First-principles data

crystal  symmetry  system  theory  remark  result
Mg$_3$Zn$_3$S$_5$Se  P3m1  phosphorus-on-sulfur substitution (PS) (site 4 of 5), 5% P doping  PBE  doubtful: the moment doesn't fit the electron count, so bands are partly filled on this k-mesh  total spin magnetic moment of the cell 0.779 μ_B; largest atomic spin magnetic moment 0.250 μ_B
Sn$_3$Ge$_3$N$_8$  Pm  neutral germanium-site vacancy (VGe) (site 2 of 3), cell size N$_{atoms}$ = 28  PBEsol  -  total spin magnetic moment of the cell 4 μ_B; largest atomic spin magnetic moment 0.729 μ_B
scandium yttrium aluminum nitride Sc$_2$Y$_2$AlN$_5$  R3m  neutral yttrium-site vacancy (VY) (site 2 of 2), cell size N$_{atoms}$ = 30  PBE  doubtful: the moment doesn't fit the electron count, so bands are partly filled on this k-mesh  total spin magnetic moment of the cell 1.264 μ_B; largest atomic spin magnetic moment 0.176 μ_B
Mg$_4$TiSiO$_8$  P3m1  fluorine-on-oxygen substitution (FO) (site 1 of 4), 4.17% F doping  PBEsol  -  total spin magnetic moment of the cell 0.995 μ_B; largest atomic spin magnetic moment 0.592 μ_B
Ge3Si3N8  C2  Sb substituting for Ge (site 1 of 2), 1 in 6  SCAN  -  total spin magnetic moment of the cell 1 μ_B; largest atomic spin magnetic moment 0.208 μ_B
GaS  -  Ge substituting for Ga in a sheet, 1 in 18  PBE  doubtful  total spin magnetic moment of the cell 0.469 μ_B; largest atomic spin magnetic moment 0.057 μ_B
W$_2$Mo$_2$S$_5$Se$_3$  Cm  indium-on-molybdenum substitution (InMo) (next to 5 S and 1 Se), 1-in-4 replacement  PBE  doubtful  total spin magnetic moment of the cell 0.000 μ_B; largest atomic spin magnetic moment 0.000 μ_B
t-ZrO$_2$  -  yttrium-on-zirconium substitution (YZr), 1-in-8 replacement  WC  -  total spin magnetic moment of the cell 0.946 μ_B; largest atomic spin magnetic moment 0.070 μ_B
Ti$_6$AgAu intermetallic  Fm$\bar{3}$m  neutral titanium-site vacancy (VTi), cell size N$_{atoms}$ = 32  r2SCAN  doubtful  total spin magnetic moment of the cell 26.48 μ_B
MnZn2Te3  Cm  I substituting for Te (next to 2 Mn and 2 Zn), 1 in 18  PBE  doubtful  total spin magnetic moment of the cell 0.026 μ_B; largest atomic spin magnetic moment 4.108 μ_B
ZnRh2O4  Fd-3m  neutral Rh vacancy, 56-atom cell  RPBE  -  total spin magnetic moment of the cell 0.998 μ_B; largest atomic spin magnetic moment 0.103 μ_B
GaAlAs2  P3m1  Sn substituting for Ga (site 3 of 3), 1 in 9  r2SCAN  doubtful  total spin magnetic moment of the cell 0.249 μ_B; largest atomic spin magnetic moment 0.032 μ_B
wurtzite AlN  P63mc  neutral Al interstitial, 36-atom cell  LDA  doubtful  total spin magnetic moment of the cell 0.180 μ_B; largest atomic spin magnetic moment 0.027 μ_B
SrTiGeO$_5$  P2$_1$/c  neutral oxygen-site vacancy (VO) (site 4 of 5), cell size N$_{atoms}$ = 32  r2SCAN  -  total spin magnetic moment of the cell 2 μ_B; largest atomic spin magnetic moment 0.395 μ_B
Mo$_2$S$_3$Te  P3m1  neutral molybdenum self-interstitial (Mo$_{\mathrm{i}}$), cell size N$_{atoms}$ = 24  rev-vdW-DF2  doubtful: the cells may differ in a second way, such as a distortion that only some of them made, so their differences needn't come from the stated change  total spin magnetic moment of the cell 0.223 μ_B; largest atomic spin magnetic moment 0.087 μ_B
cesium lithium molybdenum oxide CsLiMoO$_4$  F$\bar{4}$3m  cobalt-on-lithium substitution (CoLi), 1-in-4 replacement  r2SCAN+rVV10  -  total spin magnetic moment of the cell 2 μ_B; largest atomic spin magnetic moment 2.128 μ_B
Na$_2$CaOF$_2$  P4/mmm  lanthanum-on-calcium substitution (LaCa), biaxially strained by +1% in the ordered crystal's own (001) plane, 1 out of 4  PBEsol  doubtful  total spin magnetic moment of the cell 0.343 μ_B; largest atomic spin magnetic moment 0.004 μ_B
WMoO6  P4mm  V substituting for W, 1 in 4  PBEsol  doubtful  total spin magnetic moment of the cell 0.106 μ_B; largest atomic spin magnetic moment 0.008 μ_B
sillimanite (Al$_2$SiO$_5$)  -  zinc-on-aluminum substitution (ZnAl) (6-fold site), 1-in-8 replacement  PBE  -  total spin magnetic moment of the cell 0.985 μ_B; largest atomic spin magnetic moment 0.123 μ_B
manganese niobium oxide MnNbO$_4$  Cmmm  ruthenium-on-niobium substitution (RuNb), 1-in-6 replacement  WC  doubtful  total spin magnetic moment of the cell 0.065 μ_B; largest atomic spin magnetic moment 3.140 μ_B
alpha-Si$_3$N$_4$  -  sulfur-on-nitrogen substitution (SN) (site 4 of 4), 1-in-16 replacement  PBEsol  doubtful: the moment doesn't fit the electron count, so bands are partly filled on this k-mesh  total spin magnetic moment of the cell 0.722 μ_B; largest atomic spin magnetic moment 0.046 μ_B
Zr$_2$SSe$_3$  P3m1  bromine-on-selenium substitution (BrSe) (site 2 of 3), 1-in-12 replacement  LDA  doubtful  total spin magnetic moment of the cell 0.001 μ_B; largest atomic spin magnetic moment 0.000 μ_B
NaMgBO$_3$  C2/c  germanium-on-boron substitution (GeB), 1-in-6 replacement  PBE  -  total spin magnetic moment of the cell 1 μ_B; largest atomic spin magnetic moment 0.309 μ_B
Bi$_2$Te$_2$Se  -  neutral bismuth on the selenium site (BiSe) in a sheet, cell size N$_{atoms}$ = 35  PBE  doubtful: the moment doesn't fit the electron count, so bands are partly filled on this k-mesh  total spin magnetic moment of the cell 0.500 μ_B; largest atomic spin magnetic moment 0.065 μ_B